{"compound": "a-InGaZnO (In:Ga:Zn = 1:1:4)", "system": "19 O atoms (those within 4 Å of the defect) at an O vacancy with one H 3.6 Å away (charge -1; as H on metal; the missing O was bonded to 2 In and 2 Zn; the metals nearest to the vacant site are In at 1.8 Å, In at 2.1 Å, Zn at 2.3 Å, Zn at 2.4 Å and In at 3.5 Å)", "method": "r2SCAN", "remark": "not checked against measurements; a learned potential made the glass; it may ionize in a larger cell; metals trap two of the electrons, and in HSE06 such forms are almost never as stable as charge +1; without the cell's charged background, about 0.2 eV higher per unit of positive charge", "mean O 1s binding energy shift in the initial-state approximation, relative to the same atoms without the defect [eV]": -0.10}
{"compound": "β-Si3N4(0001) covered with NH2 (6.0 nm⁻²) and NH (6.0 nm⁻²)", "system": "band of the N-H stretch of weakly hydrogen-bonded NH bonded to two Si (3 modes per cell) at the reacting site before the step N-H* + HfI4 → N-HfI3* + HI, in-plane cell area of 1.5 nm²", "method": "PBEsol", "remark": "not checked against measurements; rough, from few k-points", "IR intensity per cell summed over both in-plane directions [km/mol]": 1300}
{"compound": "gaseous YCl3(NMe3)⁺", "system": "doublet, in loosely held pieces, cation of: trichloro(trimethylamine)yttrium", "method": "ωB97X-D3(BJ)", "Hirshfeld partial charge on yttrium [e]": 0.89, "q_Hirshfeld per Cl atom [e]": -0.26, "net Hirshfeld spin population at the Y site": 0.00, "unpaired spin population on each chlorine from Hirshfeld analysis": 0.00}
{"compound": "Al vacancy at the 180° domain wall on (21-30) in wurtzite AlN", "system": "IDB* wall with one kink per 2.5 unit cells, moving by kink propagation, q = -3, wall area per defect 123 Å²", "method": "LDA on r²SCAN+rVV10 geometries", "remark": "not checked against measurements", "E_b of the pristine domain wall (same wall area) [eV]": 1.448}
{"compound": "one Se atom on a free-standing trigonal-prismatic (1H) WS2 monolayer with one missing S in each face at the closest possible spacing", "method": "RPBE-D3(0) on r²SCAN+rVV10 geometries", "remark": "barely checked against measurements", "binding energy E_b at the lowest-energy site (with respect to the isolated atom, positive for binding) [eV]": 4.71, "energy relative to an adatom on the pristine sheet, at its deepest site [eV]": -3.32}
{"compound": "amorphous gallium zinc oxide with an atomic Ga:Zn ratio of 1:5", "system": "O atom (of a hydroxyl; neighbours Ga at 1.90 Å (which has 4 O), Zn at 2.19 Å (4 O), Zn at 2.41 Å (4 O); H at 0.991 Å; 0.99 Å from the defect) at interstitial H (charge +1; as a hydroxyl; nearest metals Zn at 2.4 Å, Ga at 2.5 Å, Zn at 2.6 Å, Zn at 2.6 Å and Zn at 2.8 Å)", "method": "HSE06 on r²SCAN geometries", "remark": "such values missed their lab check; a learned potential made the glass; includes a lasting rearrangement of the glass", "electric quadrupole coupling constant C_Q of the O-17 nucleus [MHz]": -4.93, "quadrupolar asymmetry parameter η_Q": 0.43}
{"compound": "alpha-Al2O3", "space_group": "R-3c", "system": "C on Al's site next to a vacancy of Al, charge +1, spin 3/2, about C1 symmetry, nucleus: O with 3 Al at 1.87 to 1.94 Å, 9.38 Å from the atom with the most spin, mean of 2 alike", "method": "DD-PBE0 on HSE06 geometries", "remark": "a state with opposed spins is lower; the ground state is unsure", "¹⁷O isotropic hyperfine coupling constant [MHz]": -18.4, "electron–nuclear dipolar coupling constant T for ¹⁷O (A∥ = A_iso + 2T) [MHz]": -42.1, "electric quadrupole interaction constant eQV_zz/h of O-17 [MHz]": -13.9, "local spin population from Voronoi analysis [electrons]": 0.818}
{"compound": "monoclinic zirconium oxide", "system": "complex of a Mg atom occupying a Zr lattice site and a Ta atom occupying a Zr lattice site, charge -2, spin 1/2, about C1 symmetry, nucleus: Ta with 7 O at 2.00 to 2.25 Å, part of the defect and with the most spin", "method": "DD-PBE0 on HSE06 geometries", "remark": "transition-metal guests' couplings missed their lab check; much of the isotropic part may be the PAW potential's error; the PAW potential made test molecules' isotropic parts too large; the orbital term is left out, and may be large; the isotropic part lacks core polarization", "isotropic hyperfine coupling constant of ¹⁸¹Ta [MHz]": -484}